Computed values

* MoZrN2 in P-6m2, no. 187, +1.5% biaxial strain in the (0001) plane, other dimensions held: PBEsol average nearest-neighbor distance ⟨dNN⟩ 2.210 angstrom, d_min(Mo–first shell) 2.163 angstrom, maximum first-shell bond length around molybdenum 2.163 angstrom
* SnCuO2, two-dimensional (2D) nanosheet, +0.8% biaxial strain in its plane: RPBE density of electronic states g(E) within roughly 0.2 eV on either side of the Fermi level 0.345 states/eV per atom, strain energy per atom 1.466 meV/atom, average in-plane stress (tensile positive) 0.721 N/m
* TiZrBa2O6 in Amm2, no. 38, +3.38% shear strain between [010] and [100]: LDA (remark: doubtful) hole effective mass mh* harmonically averaged over directions 1.188 m_e
* ordered GaP0.2As0.8 in R3m, no. 160, +0.5% biaxial strain in the (0001) plane: PBE calculated direct band gap 0.317 eV [lab value: GaP0.2As0.8 (alloy, F-43m): band gap 1.67 eV (polycrystal, 1e+17 carriers per cm³, 300 K, direct, electroreflectance)]